compound & case & functional & remark & result \\
\hline
gaseous MoCl5(AsH3) & - & PBE0-D3(BJ) & - & dipole moment μ 2.89 D; ε$_{HOMO}$ -7.39 eV; calculated E$_{gap}$ (HOMO-LUMO) 2.58 eV; ZPE correction to the electronic energy 82.5 kJ mol⁻¹; S⦵(298 K) 496 J/(mol K); harmonic vibrational frequency of the most intense IR band 377 1/cm \\
isolated Ar⁰–Ga⁰ atom pair & lowest electronic state found, positive if the Ga end is positive & scalar-relativistic r2SCAN & - & dipole moment at R = 1.1 Å -4.59 D; dipole moment at R = 1.2 Å -4.91 D; dipole moment at R = 1.3 Å -5.08 D; dipole moment at R = 1.4 Å -5.12 D; dipole moment at R = 1.5 Å -5.02 D; dipole moment at R = 1.6 Å -4.83 D \\
gaseous Ga(SMe)3 & - & PBE0-D3(BJ) & - & dipole moment μ 0.00 D; ε$_{HOMO}$ -6.91 eV; calculated E$_{gap}$ (HOMO-LUMO) 6.18 eV; ZPE correction to the electronic energy 309.1 kJ mol⁻¹; S⦵(298 K) 464 J/(mol K); harmonic vibrational frequency of the most intense IR band 438 1/cm \\
gaseous Al(dmap)I2 & dmap: 1-dimethylamino-2-propoxide & PBE0-D3(BJ) & - & total dipole moment 6.68 D; ε$_{HOMO}$ -6.99 eV; calculated ΔE$_{HOMO}$-LUMO 6.44 eV; zero-point correction 463.8 kJ mol⁻¹; standard absolute entropy, 298 K 490 J/(mol K) \\
isolated Cr⁰–Ba⁰ atom pair & lowest electronic state found, positive if the Ba end is positive & scalar-relativistic r2SCAN & - & dipole moment at R = 1.3 Å 0.37 D; dipole moment at R = 1.4 Å 0.43 D; dipole moment at R = 1.5 Å 0.47 D; dipole moment at R = 1.6 Å 0.69 D; dipole moment at R = 1.8 Å 2.39 D; dipole moment at R = 2 Å 5.28 D \\
gaseous PtH(acac)2(OH) & acac: acetylacetonate & ωB97X-D3(BJ) & a species has a lower, rearranged form & total dipole moment 4.44 D \\
gaseous [Ba(OH)2]2 & - & PBE0-D3(BJ) & - & dipole moment μ 8.64 D; ε$_{HOMO}$ -6.05 eV; calculated E$_{gap}$ (HOMO-LUMO) 5.03 eV; ZPE correction to the electronic energy 124.7 kJ mol⁻¹; S⦵(298 K) 468 J/(mol K); harmonic vibrational frequency of the most intense IR band 335 1/cm \\
isolated C⁰–La⁰ atom pair & lowest electronic state found, positive if the La end is positive & scalar-relativistic r2SCAN & - & dipole moment at R = 1 Å 1.59 D; dipole moment at R = 1.1 Å 3.88 D; dipole moment at R = 1.2 Å 3.90 D; dipole moment at R = 1.3 Å 4.87 D; dipole moment at R = 1.4 Å 5.50 D; dipole moment at R = 1.5 Å 5.89 D \\
an isolated pair of neutral Ba and Hg atoms & lowest electronic state found, positive if the Hg end is positive & scalar-relativistic r2SCAN & - & dipole moment at R = 1.5 Å -7.41 D; dipole moment at R = 1.6 Å -7.75 D; dipole moment at R = 1.8 Å -8.13 D; dipole moment at R = 2 Å -8.30 D; dipole moment at R = 2.2 Å -8.36 D; dipole moment at R = 2.4 Å -1.61 D \\
gaseous MoCp2(OH) & name: bis(cyclopentadienyl)(hydroxo)molybdenum & ωB97M-V without VV10//ωB97X-D3(BJ) & - & permanent dipole moment 2.36 D \\
isolated B⁰–Sr⁰ atom pair & lowest electronic state found, positive if the Sr end is positive & scalar-relativistic r2SCAN & - & dipole moment at R = 0.4 Å -0.66 D; dipole moment at R = 0.45 Å -0.73 D; dipole moment at R = 0.5 Å -0.82 D; dipole moment at R = 0.6 Å -0.97 D; dipole moment at R = 0.7 Å 2.30 D; dipole moment at R = 0.8 Å 3.19 D \\
gaseous SbMe2(SMe) & - & PBE0-D3(BJ) & - & dipole moment μ 1.29 D; ε$_{HOMO}$ -6.39 eV; calculated E$_{gap}$ (HOMO-LUMO) 5.63 eV; ZPE correction to the electronic energy 292.3 kJ mol⁻¹; S⦵(298 K) 414 J/(mol K); harmonic vibrational frequency of the most intense IR band 3059 1/cm \\
gaseous Rh(CH3)(cod) & cod: 1,5-cyclooctadiene & ωB97X-D3(BJ) & - & total dipole moment 1.80 D \\
gaseous WCp2 & name: bis(cyclopentadienyl)tungsten & ωB97M-V without VV10//ωB97X-D3(BJ) & - & permanent dipole moment 0.29 D \\
gaseous InCl2(StBu) & - & PBE0-D3(BJ) & - & dipole moment μ 3.84 D; ε$_{HOMO}$ -7.55 eV; calculated E$_{gap}$ (HOMO-LUMO) 5.37 eV; ZPE correction to the electronic energy 330.5 kJ mol⁻¹; S⦵(298 K) 460 J/(mol K); harmonic vibrational frequency of the most intense IR band 1183 1/cm \\
isolated H⁰–Ba⁰ atom pair & lowest electronic state found, positive if the Ba end is positive & scalar-relativistic r2SCAN & - & dipole moment at R = 0.6 Å -0.13 D; dipole moment at R = 0.7 Å 0.27 D; dipole moment at R = 0.8 Å 0.47 D; dipole moment at R = 0.9 Å 0.52 D; dipole moment at R = 1 Å 0.52 D; dipole moment at R = 1.1 Å 0.59 D \\
isolated C⁰–In⁰ atom pair & lowest electronic state found, positive if the In end is positive & scalar-relativistic r2SCAN & - & dipole moment at R = 1.6 Å 2.73 D; dipole moment at R = 1.8 Å 1.34 D; dipole moment at R = 2 Å 1.87 D \\
isolated Mg⁰–Mo⁰ atom pair & lowest electronic state found, positive if the Mo end is positive & scalar-relativistic r2SCAN & - & dipole moment at R = 1.8 Å 0.99 D; dipole moment at R = 2 Å 0.81 D; dipole moment at R = 2.2 Å 0.51 D; dipole moment at R = 2.4 Å 0.45 D; dipole moment at R = 2.6 Å 0.37 D; dipole moment at R = 2.8 Å 0.28 D \\
gaseous CHF2O & name: difluoromethoxy radical & ωB97M-V without VV10//ωB97X-D3(BJ) & - & permanent dipole moment 1.56 D \\
gaseous Cu(CH3N(CH2)CH2CH(CH3)O)(dmap) & dmap: 1-dimethylamino-2-propoxide & ωB97X-D3(BJ) & - & total dipole moment 1.67 D \\
gaseous NiMe2 & name: dimethylnickel & ωB97M-V without VV10//ωB97X-D3(BJ) & a ground state's spin is unsure & permanent dipole moment 1.35 D \\
gaseous [CaF2]2 & - & PBE0-D3(BJ) & - & dipole moment μ 10.48 D; ε$_{HOMO}$ -8.36 eV; calculated E$_{gap}$ (HOMO-LUMO) 6.48 eV; ZPE correction to the electronic energy 21.3 kJ mol⁻¹; S⦵(298 K) 368 J/(mol K); harmonic vibrational frequency of the most intense IR band 437 1/cm \\
gaseous Mo(CH3NCH2)(N(CH3)2)3 & - & ωB97X-D3(BJ) & - & total dipole moment 1.30 D \\
gaseous In(C4H7)3 (C4H7 has SMILES C=C([CH2-])C) & from the crystal with space group P21/c, 4 formula units per primitive cell & rev-vdW-DF2 & - & permanent dipole moment 1.57 D \\